First-principles data

| Compound | Symmetry | System | Theory | Remark | Electron work function [eV] |
|---|---|---|---|---|---|
| ScSbTe | I4/mmm | (100) facet, 8.3 Å film | r²SCAN+D3(BJ) | doubtful: the cell isn't fully relaxed | 4.3 |
| PdZr2Si2 | Immm | (100) facet, 5.7 Å film | HSE06 | - | 3.8 |
| AuBa2Si | R3m | (11-20) facet, 6.7 Å film | HSE06 | - | 2.4 |
| Sn2Ag4Au3 | C2/m | (100) facet, 8.9 Å film | r2SCAN | - | 4.5 |
| Sn4Rh | Ccce | (110) facet, 8.3 Å film | r2SCAN | - | 4.4 |
| MgLa2Co2 | Immm | (010) surface, 11.4 Å film | HSE06 | - | 3.2 |
| InTi2N | R-3m | (11-20) facet, 9.2 Å film | r2SCAN | - | 3.6 |
| Mn2NbHf | P4/mmm | (110) facet, 4.3 Å film | MVS | doubtful | 4.4 |
| ordered W0.75Mo0.25C | - | (100) thin film, about 7 Å thick ({11-20} on the underlying hexagonal axes), with V for the outermost Mo | HSE06 | - | 4.5 |
| NiPtSb4 | P2/m | (110) facet, 9.5 Å film | PBEsol | - | 4.6 |
| Bi3Ni | Pnma | (010) facet, 4.1 Å film | PBEsol | doubtful | 3.9 |
| Sn3InSe4 | P4/mmm | (110) facet, 14.8 Å film | LDA | - | 4.4 |
| stannite HgCu2GeTe4 | I-42m | (100) facet, 15.3 Å film | PBEsol | - | 4.7 |
| Al5FeMn4 | P4/mmm | (110) facet, 7.9 Å film | PBEsol | - | 4.7 |
| AgSbGa2S5 | - | substitutional Sn on the Sb site in a sheet, 1 in 4 | PBEsol | doubtful | 4.3 |
| MoTaS4 | Pc | freestanding sheet, 2 layers | r²SCAN+D3(BJ) | - | 6.1 |
| UMn4P2 | P42/mnm | (001) surface, 5.4 Å film | LDA | doubtful | 4.1 |
| Mg3Rh2NiIn3 | P-62m | (10-10) surface, 19.6 Å film | r2SCAN | - | 4.1 |
| Fe2MoB4 | Immm | (001) facet, 18.8 Å film | PBEsol | - | 4.7 |
| MnNiSe2 | P-3m1 | (10-10) surface, 6.3 Å film | BLYP | doubtful | 4.7 |
| Zn4Cu2Mg | R-3m | (0001) facet, 6.2 Å film | PBEsol | - | 4.3 |
| PdF4 | Cmce | freestanding sheet, 2 layers | r²SCAN+D3(BJ)-ATM | - | 9.6 |
| CaTl3 | Pm-3m | (311) surface, 7.2 Å film | PBEsol | - | 3.4 |
| Hf3ZrC4 | P4/mmm | (110) surface, 6.9 Å film | r²SCAN+rVV10+SOC | - | 3.8 |
| NbZr4C4 | - | (001) thin film, about 9 Å thick (on the ordered crystal's own axes), with B for the outermost C | HSE06 | doubtful: this k-mesh is coarse for a metal | 4.4 |
| Al4CoGd2Ge2 | I4/mmm | (100) facet, 4.1 Å film | r2SCAN | - | 3.6 |
| Ga5Mg | C2/m | (110) facet, 3.7 Å film | PBEsol | - | 4.4 |
| ordered Mg0.2Zn0.8Pt | P4/mmm | (101) facet, 8.5 Å film | HSE06 | - | 4.1 |
| ordered Hf1.5Zr0.5CN | C2/m | (010) facet, 8.1 Å film | r²SCAN+SOC | - | 3.1 |
| AlGa3Ba | - | (100) thin film, about 11 Å thick, with Mg for the outermost Al | HISS | - | 3.3 |
| MgGa3 | Pm-3m | (111) surface, 9.5 Å film | PBEsol | - | 3.9 |
| MoTi3C4 | C2/m | (010) facet, 7.6 Å film | HSE06 | - | 3.9 |